Compound; Symmetry; Case; Method; Remark; Result; observed
CsPbBr3; R-3c; -1.5% biaxial strain in the (0001) plane; DFT-HSE06; -; "calculated smallest valence-to-conduction band gap at the same k-point 2.546 eV; strain energy Es 1.656 meV atom⁻¹; ⟨σ∥⟩ (tension positive) -0.424 GPa"; -
ZnCdAl4O8; C2/m; -; HISS; -; "shear modulus (VRH average) 107.5 GPa; Hill-averaged Young's modulus 277.3 GPa; maximum zone-centre vibrational frequency of the computational cell 773.1 1/cm; Voigt-Reuss-Hill Poisson ratio ν_VRH 0.290; vL (polycrystal) 8.551 km/s; shear sound speed (polycrystalline) 4.649 km/s"; -
Li2InGaSe4; I-4; on the lattice of Li2InGaS4; DFT-r2SCAN; without LO-TO splitting; top zone-centre optical mode 480 1/cm; -
TiPt3; I4/mmm; -; DFT-PBEsol; -; E_f -0.8 eV/atom; -
TiV2Co6Sn3; Immm; -; PET-OMat-S (machine-learned potential); without LO-TO splitting; top zone-centre optical mode 271 1/cm; -
AgCu; P4/mmm; -; AM05; -; E_f 0.1 eV/atom; -
FeNi5; P-62m; -; HISS; -; "electronic density of states near the Fermi level (within about 0.2 eV) 0.423 states/eV per atom; spin polarization around the Fermi energy -49.87 %; largest local spin magnetic moment μ_spin 3.581 Bohr magnetons"; -
In5Ga2P7; I-4m2; -; DFT-PBEsol; -; lowest zone-center optical phonon frequency (negative if imaginary) 44.19 1/cm; -
Lu2NBi; P4/nmm; -; DFT-PBEsol; -; "shear modulus (VRH average) 26.01 GPa; Hill-averaged Young's modulus 70.55 GPa; elastic stiffness c11 130.6 GPa; elastic stiffness c12 125.6 GPa; elastic stiffness c13 26.08 GPa; elastic stiffness c33 139.3 GPa"; -
Hf4AuGeN2; P-6m2; -; MACE-MPA-0 (machine-learned potential); -; lowest zone-center optical phonon frequency (negative if imaginary) 41.40 1/cm; -
In2Al2AsSb3; P-4m2; -; DFT-HSE06; -; bulk modulus K 53 GPa; -
Sb2S3; Pmn21; -; r2SCAN0; -; calculated band-gap energy 2.9 eV; Sb2S3 (orthorhombic, Pnma): band gap 1.72 eV (298 K, direct)
CsRbBr2F2; I4mm; at 4 GPa; r2SCAN+D3(BJ); without LO-TO splitting; top zone-centre optical mode 313 1/cm; -
NaBaScWO6; F-43m; -; MACE-MPA-0 (machine-learned potential); -; "shear modulus (VRH average) 76.04 GPa; Hill-averaged Young's modulus 193.1 GPa; elastic stiffness c11 252.6 GPa; elastic stiffness c12 83.09 GPa; elastic stiffness c44 70.72 GPa; Voigt-Reuss-Hill Poisson ratio ν_VRH 0.270"; -
Rb2TeCl4I2; I4/m; -; DD-r2SCANH; -; calculated band-gap energy 3.4 eV; -
w-BAs; -; +1% biaxial strain in the (10-10) plane, other dimensions held; DFT-r2SCAN; -; "strain energy Es 3.164 meV atom⁻¹; ⟨σ∥⟩ (tension positive) 3.714 GPa"; -
RuAsTe; P21/c; -; DD-RSH-CAM+SOC; -; calculated band-gap energy 1.5 eV; -
NiZnGa; Amm2; -; DFT-PBEsol; -; bulk modulus K 118 GPa; -
Be2STe; I-42d; +1.2% biaxial strain in the (001) plane; PBEsol+D3; -; calculated band-gap energy 3.6 eV; -
AuInSn2; P4mm; -; MACE-MPA-0 (machine-learned potential); -; E_f 0.0 eV/atom; -
WNiPt3; Cm; -; EAM (force field); -; volume per atom 15 Å³ per atom; -
CaPtAs2O8; C2/m; -1% biaxial strain in the (001) plane; DFT-r2SCAN; doubtful: two programs disagree under PBEsol; shortest O–neighbor distance in the first coordination shell 1.646 Å; -
HfMoS3Te; P3m1; at 1 GPa; DFT (LDA); -; electronic density of states near the Fermi level (within about 0.2 eV) 0.630 states/eV per atom; -
La7In; Fm-3m; +4.5% uniaxial strain along [110], other dimensions held; DFT-PBEsol; -; calculated band-gap energy 0.0 eV; -